DFT results

## Hf4PtSi3 [Pm, #6], under biaxial strain of +3% in the (001) plane
r²SCAN results
D(E) averaged from about 0.2 eV below to about 0.2 eV above EF: 0.556 states/eV per atom

## α-SnO, under biaxial strain of -3.6% in the (001) plane
PBE+D3(BJ) results
D(E) averaged from about 0.2 eV below to about 0.2 eV above EF: 0.077 states/eV per atom
mean in-plane stress (negative in compression): -6.837 GPa